First-principles data

We ran r2SCAN+rVV10 on the reaction O-H* + RuCpEt(CO)2 → O-RuEt(CO)2* + CpH (RuCpEt(CO)2 = dicarbonyl(cyclopentadienyl)(ethyl)ruthenium) at a full inhibitor layer of (dimethylamino)trimethylsilane (bound by SiMe3(NMe2) + H* → SiC3H9* + C2H7N; 0.7 per nm²) on methylated amorphous SiO$_{2}$ with 2.8 Si-CH$_{3}$/nm² and 1.4 OH/nm² (model of SiOCH) (lateral cell area: 1.45 nm²) (remark: one patch of a glass that a learned potential made; the slab may have a lower form) and found that its Bader charge on the reacting O atom in the transition state is -1.44 e, its Bader charge on the reacting H atom in the transition state is 0.41 e, its Bader charge on the reacting Ru atom in the transition state is 0.97 e and its Bader charge on the reacting C atom in the transition state is -0.17 e.

When the reaction O-H* + Ru(tmm)(CO)3 → O-Ru(CO)3(tmm·H)* (Ru(tmm)(CO)3 = tricarbonyl(trimethylenemethane)ruthenium) at a full inhibitor layer of acetic acid (bound by AcOH + OH* → C2H3O2* + H2O; 6.7 per nm²), less one molecule per cell, on amorphous HfO2 with 6.7 OH per nm² (1.19 nm² cell) is calculated with r2SCAN+rVV10 (remark: a surface atom is drawn up, over an unknown barrier; an unconfirmed saddle; one patch of a glass that a learned potential made), the Bader charge on the reacting O atom in the transition state is -1.21 e, the Bader charge on the reacting H atom in the transition state is 0.43 e, the Bader charge on the reacting Ru atom in the transition state is 1.06 e and the Bader charge on the reacting C atom in the transition state is -0.16 e.

We ran r2SCAN+rVV10 on the reaction O-H* + MoO2Cl2 → O-MoO2Cl* + HCl at a full inhibitor layer of butyl(dimethylamino)dimethylsilane (bound by SiMe2(nBu)(NMe2) + H* → SiC6H15* + C2H7N; 2.7 per nm²) on a-Al$_{2}$O$_{3}$ with a surface OH coverage of 7.2 per nm² (lateral cell area: 1.11 nm²) (remark: one patch of a glass that a learned potential made; the slab has a lower form) and found that its Bader charge on the reacting O atom in the transition state is -1.38 e, its Bader charge on the reacting H atom in the transition state is 0.43 e, its Bader charge on the reacting Mo atom in the transition state is 2.62 e and its Bader charge on the reacting Cl atom in the transition state is -0.47 e.